Calculated properties

With PBE0@PBE, we obtain for a freestanding sheet of HfPtS$_{4}$ [P2/m, No. 10] (1 layer thick) a calculated band-gap energy of 2.14 eV. With HSE, we obtain for rhombohedral BiI3 [R-3] a calculated band-gap energy of 3.06 eV. Experimentally, it has a band gap of 1.7 eV.